Calculated properties

[HISS] TiSi5Mo2Ru4 [#139]: theoretical band gap = 0.00 eV
[HISS+SOC] CuRu2Hf3 [#123]: theoretical band gap = 0.00 eV
[HSE] Ti4Si3Pt [#65], using the Ti4Si3Ge cell parameters: theoretical band gap = 0.00 eV
[r²SCAN] MgInGaO4 [R3m], -2% biaxial strain in the (0001) plane: theoretical band gap = 2.85 eV
[HSE] MgCdSSe [#8]: theoretical band gap = 2.64 eV
[r²SCAN] Al2NiZn2Zr3Mg [#38]: theoretical band gap = 0.00 eV
[r²SCAN] ZnTi4C2Sb [#187], using the Ti4AuC2Sb cell parameters: theoretical band gap = 0.00 eV
[LDA] CO2 [P42/mnm], at 2 GPa: theoretical band gap = 6.51 eV
[r2SCAN+SOC] D03 triiron aluminide, (001) plane strained biaxially by +1%: theoretical band gap = 0.00 eV; vs measured: unstrained Fe3Al (Fm-3m): band gap = 0 eV (metallic, no gap)
[r²SCAN] LaCoP [I41md], +1.6% biaxial strain in the (001) plane: theoretical band gap = 0.00 eV
[GGA-PBEsol] Mg2CsCl5 [#5]: theoretical band gap = 4.76 eV
[TASK] GaInTe2 [#156]: theoretical band gap = 1.14 eV